revPBE gives Hf substituting for Zr in rock-salt ZrC [Fm-3m] (1 in 16) (remark: doubtful: it includes the strain energy of another functional's geometry) a substitution energy E_sub of -0.15 eV.